First-principles data

When Ni5AlTe2 (space group I4/mmm, #139) is calculated with r2SCAN+rVV10, the density is 7.45 g/cm³, the energy above competing phases is -30 meV/atom, the cohesive energy is 4.51 eV/atom and the states at Fermi level is 0.36 per eV per atom. We ran r²SCAN on La2Sn2O5S2 (space group I4/mmm, #139) and found that its density is 5.64 g/cm³, its energy above competing phases is 101 meV/atom and its cohesive energy is 5.47 eV/atom. We ran r²SCAN on MoP (space group P-6m2, #187) and found that its density is 7.31 g/cm³, its energy above competing phases is -114 meV/atom, its cohesive energy is 5.22 eV/atom and its states at Fermi level is 0.37 per eV per atom. As measured, it has a density of 7.2 g/cm³ (X-ray). We ran r²SCAN on BaMgTe2O6 (space group Cmcm, #63) and found that its density is 5.31 g/cm³ and its cohesive energy is 4.53 eV/atom. We ran r²SCAN on Sc3TaN4 (space group Pm-3m) and found that its density is 7.04 g/cm³, its energy above competing phases is 56 meV/atom, its cohesive energy is 6.87 eV/atom and its states at Fermi level is 0.20 per eV per atom. We ran r²SCAN on CaGe2O5 (space group Pbam) and found that its density is 5.08 g/cm³, its energy above competing phases is -12 meV/atom and its cohesive energy is 5.29 eV/atom. When CaGe2O5 (phase not stated) is measured, the density is 4.86 g/cm³. We ran r²SCAN on Cr3MnB8 (space group Pm, #6) and found that its density is 5.32 g/cm³, its energy above competing phases is 47 meV/atom, its cohesive energy is 5.58 eV/atom and its states at Fermi level is 0.34 per eV per atom. When CsGaTe2 (space group C2/c, #15) is calculated with vdW-DF-cx, the density is 4.91 g/cm³ and the energy above competing phases is -56 meV/atom. We ran r²SCAN on SrYAlTiO6 (space group R3, #146) and found that its density is 5.23 g/cm³, its energy above competing phases is 56 meV/atom and its cohesive energy is 6.61 eV/atom. When GaAlTe5 (space group Cm, #8) is calculated with r2SCAN+rVV10, the density is 5.40 g/cm³, the energy above competing phases is 5 meV/atom and the cohesive energy is 3.09 eV/atom. When Cu3Au2 (space group I4/mmm, #139) is calculated with r2SCAN+rVV10, the density is 14.16 g/cm³, the energy above competing phases is 18 meV/atom, the cohesive energy is 4.04 eV/atom and the states at Fermi level is 0.28 per eV per atom. We ran r²SCAN on BaSr3Sc2Ta2O12 (space group Pn-3, #201) and found that its density is 6.50 g/cm³, its energy above competing phases is 8 meV/atom and its cohesive energy is 6.77 eV/atom.